{"formula": "Ag5PS4I2", "sg": "Amm2, no. 38", "case": "biaxially strained by -1% in the (001) plane", "xc": "DFT-PBEsol", "calculated energy gap [eV]": 1.04}
{"formula": "CdMnTe2", "sg": "P3m1, no. 156", "xc": "PET-OMat-S (machine-learned potential)", "remark": "not the ground state", "E_f [eV per atom]": -0.28}
{"formula": "InSe", "case": "sheet", "xc": "DFT-PBE", "average electron effective mass [m_0]": 0.18}
{"formula": "SnO2", "sg": "P3221, no. 154", "xc": "GW (G0W0@PBEsol)", "calculated lowest direct band-gap energy E_dir [eV]": 3.204, "experiment": "SnO2 (P42/mnm): band gap = 3.6 eV (bulk)"}
{"formula": "MgCdCu2O4", "sg": "P4mm", "case": "at 2.5 GPa", "xc": "r²SCAN+rVV10", "mean atomic volume [Å^3/atom]": 11.9}
{"formula": "ordered CuMnAs0.5Sb0.5", "sg": "P21/m, no. 11", "case": "-3% uniaxial deformation along [100]", "xc": "SevenNet-0 (machine-learned potential)", "mean atomic volume [Å^3/atom]": 16.0}
{"formula": "LiInO2", "sg": "P4/nmm, no. 129", "case": "biaxially strained by -0.75% in the (001) plane", "xc": "GW (G0W0@PBEsol)", "calculated lowest direct band-gap energy E_dir [eV]": 2.622}
{"formula": "ZrMoO6", "sg": "Pmm2", "xc": "DFT-PBEsol", "maximum distance from Mo to its first-shell neighbors [angstrom]": 1.946}
{"formula": "CuPt-ordered In0.5Ga0.5As", "sg": "R3m, no. 160", "xc": "PET-OMAD-S (machine-learned potential)", "lowest zone-center optical phonon frequency (negative if imaginary) [cm^-1]": 43.60}
{"formula": "Ti3Nb2Al11", "sg": "P4mm, no. 99", "xc": "DFT-PBEsol", "mean atomic volume [Å^3/atom]": 15.6}
{"formula": "ordered MoSe1.5Te0.5", "case": "sheet", "xc": "HSE06@PBE", "remark": "doubtful", "valence band maximum below the vacuum level [eV]": 5.04}
{"formula": "ordered Ga0.5Al0.5P0.5As0.5", "sg": "R3m, no. 160", "case": "biaxially strained by -0.5% in the (11-20) plane", "xc": "DFT-PBEsol", "remark": "doubtful", "direction-averaged optical dielectric constant": 10.45, "polarization-averaged long-wavelength refractive index": 3.232}